DFT results

Within GGA-PBE, ScTaO4 [No. 119] is found to have a hole mass (harmonic mean over directions) of 1.880 m_e, a shear modulus (Hill average) of 55.47 GPa, a Young's modulus (Hill average) of 149.9 GPa, an elastic constant C11 of 369.1 GPa and an elastic constant C12 of 97.13 GPa. ZrO2 [P42/nmc] (+1.12% shear strain between [110] and [001]) was studied in GGA-PBE (remark: doubtful), where its hole mass (harmonic mean over directions) equals 1.472 m_e.